DFT results

formula  symmetry  system  theory  surface energy σ [J m-2]
Mg6Y2Zr (10-10) surface  P6/mmm, no. 191  t_film = 7.7 Å  PET-OMat-S (machine-learned potential)  0.82